rhombohedral Al7P3As2Sb2 (R3m)
functional: PET-OMat-S (machine-learned potential)
remark: without LO-TO splitting
maximum zone-center phonon frequency (no LO-TO splitting): 432 cm⁻¹

RhCu2Al (F-43m)
functional: PET-OMat-S (machine-learned potential)
remark: without LO-TO splitting
maximum zone-center phonon frequency (no LO-TO splitting): 291 cm⁻¹

tetragonal ZnAu2Pt (P4/mmm)
functional: DFT-PBEsol
remark: without LO-TO splitting
maximum zone-center phonon frequency (no LO-TO splitting): 175 cm⁻¹

orthorhombic Ge2Si5C (Pmm2)
functional: DFT-PBEsol
remark: without LO-TO splitting
maximum zone-center phonon frequency (no LO-TO splitting): 712 cm⁻¹

Rb2NaKH4 (Cmmm)
functional: DFT-r2SCAN
remark: without LO-TO splitting
maximum zone-center phonon frequency (no LO-TO splitting): 855 cm⁻¹

orthorhombic SnSr2S3Se (Ama2)
functional: DFT-HSE06
remark: without LO-TO splitting
maximum zone-center phonon frequency (no LO-TO splitting): 360 cm⁻¹

hexagonal K3Bi (P63/mmc)
functional: PET-OMAD-S (machine-learned potential)
remark: without LO-TO splitting
maximum zone-center phonon frequency (no LO-TO splitting): 123 cm⁻¹

ScAlPAs (Cc)
functional: DFT-PBEsol
remark: without LO-TO splitting
maximum zone-center phonon frequency (no LO-TO splitting): 395 cm⁻¹

NiAuIn (Imma)
functional: DFT-PBEsol
remark: without LO-TO splitting
maximum zone-center phonon frequency (no LO-TO splitting): 254 cm⁻¹

tetragonal Mo2HfCN2 (I4mm)
functional: MACE-MPA-0 (machine-learned potential)
remark: without LO-TO splitting
maximum zone-center phonon frequency (no LO-TO splitting): 572 cm⁻¹

trirutile Ta2ZnO6, +3% axial strain in the [001] direction
functional: DFT-r2SCAN
remark: without LO-TO splitting
maximum zone-center phonon frequency (no LO-TO splitting): 890 cm⁻¹

Ti4WIn3 (P4/mmm)
functional: PET-OMat-S (machine-learned potential)
remark: without LO-TO splitting
maximum zone-center phonon frequency (no LO-TO splitting): 291 cm⁻¹

LaScPt2Zn (I-4m2), -1.5% biaxial strain in the (001) plane
functional: PET-OMAD-S (machine-learned potential)
remark: without LO-TO splitting
maximum zone-center phonon frequency (no LO-TO splitting): 238 cm⁻¹

MgZn3Se2STe (Cm)
functional: DFT-PBEsol
remark: without LO-TO splitting
maximum zone-center phonon frequency (no LO-TO splitting): 331 cm⁻¹

trigonal Zn2NaKAs2 (P-3m1)
functional: PET-OMAD-S+D3(BJ) (machine-learned potential)
remark: without LO-TO splitting
maximum zone-center phonon frequency (no LO-TO splitting): 261 cm⁻¹

tetragonal CdAg2GeSe4 (I-4)
functional: DFT-PBEsol
remark: without LO-TO splitting
maximum zone-center phonon frequency (no LO-TO splitting): 251 cm⁻¹